First-principles data

PBEsol gives CsFeS2O8 (P-3) (remark: not the ground state) an E_f of -1.6 eV atom⁻¹.

PBEsol predicts that the (110) face of Co (#225) (6.1 Å thick film) has an average DOS within approximately ±0.2 eV of the Fermi level of 1.212 states/eV per atom, a spin polarisation of the electronic states near the Fermi level of -74.32 % and a maximum atom-resolved spin moment of 1.805 μ_B.

PBEsol gives the (11-20) face of SrTa₂O₆ (#162) (10.6 Å thick film) an ionisation energy of 7.7 eV.

PBEsol predicts that SrCaCu₂As₂ (#164) has an E_f of -0.8 eV atom⁻¹.

HSE12 predicts that Al3PAs2 (I-4m2) has a calculated bandgap energy of 2.4 eV.

HISS predicts that a (11-20) film of LiYbPb (~10 Å thick, outermost Li replaced by Au) (remark: doubtful: this k-mesh is coarse for a metal) has a WF of 4.0 eV.

MACE-MPA-0 (machine-learned potential) gives a neutral hafnium self-interstitial in HfSn₂GeO₈ (#8) (36-atom supercell, referenced to the pure elements) an E_f of -6.6 eV.

mBEEF predicts that the (110) face of La₂RuPd (#225) (10.1 Å thick film) has a WF of 2.9 eV.

HSE06 gives neutral antisite molybdenum on the tantalum sublattice in TaNbMoP₃ (#38) (30-atom supercell, referenced to the pure elements) (remark: doubtful: it includes the strain energy of another functional's geometry) an E_f of 1.0 eV.

r2SCAN predicts that Mn₄Cr₃Ru (#47) (remark: doubtful) has an E_f of -0.1 eV atom⁻¹.

optPBE-vdW predicts that Pd₅Ag₂Bi (#12) has an average DOS within approximately ±0.4 eV of the Fermi level of 0.438 states/eV per atom.

PBEsol gives indium at the iridium position in A15 Cr₃Ir (1 of 8 replaced) an average DOS within approximately ±0.4 eV of the Fermi level of 1.291 states/eV per atom.

PBEsol gives a neutral N vacancy (next to 3 Hf, 1 N and 3 V) in HfNb2VN4 (P3m1) (32-atom cell) an average DOS within approximately ±0.4 eV of the Fermi level of 0.390 states/eV per atom.

vdW-DF-cx gives Ga₂B₃N₅ (#8) a calculated largest gap near EF of 2.989 eV and a calculated energy of the lowest unoccupied state relative to the highest occupied state of 2.989 eV.

MACE-MPA-0 (machine-learned potential) gives Ta3Nb3Pt2 (R32) an E_f of -0.4 eV atom⁻¹.

PBEsol predicts that MgScHfFe (#99) (remark: without LO-TO splitting) has a highest optical phonon frequency at Γ of 243 cm⁻¹.

MACE-MPA-0 (machine-learned potential) gives Ba₄Ga₆Al₈SiGe (#121) a volume per atom of 23 Å3/atom.

PBEsol gives BiSbTe2O7 (C2) a mean clamped-ion dielectric constant of 5.574 and a zero-frequency electronic refractive index (directional average) of 2.361.

HSE06 predicts that the (001) face of TiAs (#198) (7.5 Å thick film) (remark: doubtful: it includes the strain energy of another functional's geometry) has a surface energy of 0.7 J/m2.

LDA gives manganese at the copper position in L12-ordered Au₃Cu (dopant: Mn, 12.5%) an average DOS within approximately ±0.4 eV of the Fermi level of 0.344 states/eV per atom, a spin polarisation of the electronic states near the Fermi level of -10.75 %, a net μ_spin per cell of 4.601 μ_B and a maximum atom-resolved spin moment of 4.066 μ_B.

BLYP predicts that Y₇CoI₁₂ (#148) has a calculated largest gap near EF of 0.240 eV and a calculated energy of the lowest unoccupied state relative to the highest occupied state of 0.240 eV.

HSE06 predicts that indium at the germanium position in a sheet of GeS (1 of 16 replaced) (remark: doubtful) has an EA of 4.9 eV.

LDA predicts that the (101) face of Pu₂Pd₂In (#127) (3.5 Å thick film) (remark: not the ground state) has an average DOS within approximately ±0.2 eV of the Fermi level of 5.175 states/eV per atom, a spin polarisation of the electronic states near the Fermi level of 91.14 % and a maximum atom-resolved spin moment of 5.362 μ_B.

HSE06 gives a (110) film of W₆Ag (film thickness ~8 Å, {521}-oriented with respect to the parent cubic axes, Re in place of the outermost W) a calculated bandgap energy of 0.0 eV.

LDA gives the (10-10) face of wurtzite BP (16.5 Å thick film) an EA of 4.7 eV.

PBEsol predicts that a neutral Hf vacancy in HfTa3C4 (Cmmm) (32-atom cell, from the pure elements) has an E_f of 5.7 eV.

HSE06 predicts that the (100) surface of CaRh2Ge2 (P4/nmm) (4.2 Å film) (remark: doubtful: it includes the strain energy of another functional's geometry) has a surface energy of 1.2 J/m2.

WC predicts that silver at the magnesium position in K₂MgC₂O₆ (#166) (1 of 4 replaced) (remark: doubtful: the moment doesn't fit the electron count, so bands are partly filled on this k-mesh) has a net μ_spin per cell of 0.749 μ_B and a maximum atom-resolved spin moment of 0.251 μ_B.

optB86b-vdW predicts that the (010) face of Be₂ZnSe₃ (#9) (5.6 Å thick film) has a calculated smallest valence-to-conduction band gap at the same k-point of 2.279 eV.

r2SCAN predicts that Pd3Te4 (R-3m) has a lattice parameter a of 4.042 Å, a c-axis length of 35.50 Å, a density of 8.227 g/cm³, a mean NN distance of 2.661 Å and a shortest nearest-neighbor distance of 2.628 Å.

r2SCAN gives the (010) face of CdTe (#61) (13.8 Å thick film) an ionisation energy of 5.6 eV. As measured, CdTe (phase not stated) has an ionisation energy of 5.78 eV (photothreshold).

rVV10 gives Mg₈ScPt₆ (#148) (remark: doubtful: it includes the strain energy of another functional's geometry) an E_f of -0.8 eV atom⁻¹.